Simulation summary

amorphous HfO₂ with a surface OH density of 6.7 nm⁻², intact adsorbed SF4, surface concentration Γ = 0.84 nm⁻² by r²SCAN on r²SCAN+rVV10 geometries (remark: one small patch, and a learned potential made the glass) => adsorbate-induced vacuum level shift relative to the adsorbate-free surface 0.03 eV